Calculated properties

At the PBEsol level, Co (P6₃/mmc) ((0001)[11̄00] shear with a fixed superimposed hydrostatic pressure of 8 GPa, other stresses relaxed to their hydrostatic values, stress and strain in excess of the hydrostatic preload) shows a separation of the neighboring cobalt atoms pulled apart most when sheared to 10.5% strain of 2.628 angstrom and a separation of the neighboring cobalt atoms pulled apart most when sheared to 14% strain of 2.768 angstrom.